With DFT (PBE), we obtain for rhombohedral PbPtF6 (space group R-3) a density of 7.54 g/cc, a decomposition energy ΔE_d (compound minus competing phases) of 21 meV atom⁻¹ and a cohesive energy E_c of 3.71 eV/atom. When PbPtF6 (BaGeF6 type, R-3m) is measured, the density is 7.98 g/cm³ (powder).

With r²SCAN+D4, we obtain for BiAsTeS2 (space group P21/c) a density of 5.76 g/cc and a decomposition energy ΔE_d (compound minus competing phases) of 46 meV atom⁻¹.